formula; system; method; formation energy E_f [eV]
SbP; neutral Sb vacancy (VSb) in a sheet, under +4.5% of biaxial strain in its plane, 32-atom cell, Sb-rich; DFT-PBE; 0.77